formula & symmetry & method & bulk modulus [GPa] & experimental value \\
\hline
ordered GaTe$_{0.5}$Se$_{0.25}$S$_{0.25}$ & Cm & r2SCAN+D3(BJ) & 28 & - \\
W3Mo2Ru & Amm2 & MACE-MPA-0 (machine-learned potential) & 287 & - \\
HfZr3C2Si2 & Pm & MACE-MPA-0 (machine-learned potential) & 152 & - \\
Hf2Si2SeS & P4mm & DFT (PBEsol) & 129 & - \\
ordered PbTe$_{0.5}$Se$_{0.5}$ & P4/mmm & GFN1-xTB (tight binding) & 97 & - \\
Co$_{7}$Mo$_{3}$Ti$_{3}$ & R3m & MACE-MPA-0 (machine-learned potential) & 178 & - \\
ScAlO3 & R-3 & DFT-LDA & 223 & ScAlO3 (GdFeO3-type perovskite, Pnma): bulk modulus = 218 GPa (isothermal, from high-pressure compression) \\
InAl5N6 & Cm & PET-MAD-S 1.6 (machine-learned potential) & 187 & - \\